Q: What does r2SCAN give for S substituting for N in AlN (space group Fm-3m) (1 in 16)?
A: The calculated widest gap near the Fermi level is 3.920 eV and the calculated gap between filled and empty levels is 0.000 eV.
In experiments on undoped AlN (phase not stated), the band gap is 6.3 eV (5 K).

Q: What does HSE06@PBE give for the neutral point defect Si$_{Ge}$ (site 3 of 4) in monoclinic GeSi$_{2}$ (space group Cm, No. 8) (36-atom cell)?
A: The calculated widest gap near the Fermi level is 0.954 eV and the calculated gap between filled and empty levels is 0.954 eV.

Q: What does HSE06 give for the neutral point defect S$_{Zr}$ in a sheet of ZrS$_{2}$ (36-atom cell)?
A: The calculated widest gap near the Fermi level is 2.123 eV and the calculated gap between filled and empty levels is 2.123 eV.

Q: What does PBEsol give for the neutral point defect v$_{Sc}$ in rhombohedral Al$_{2}$GaScO$_{6}$ (space group R3, No. 146) (40-atom cell)?
A: The calculated widest gap near the Fermi level is 4.037 eV and the calculated gap between filled and empty levels is 0.000 eV.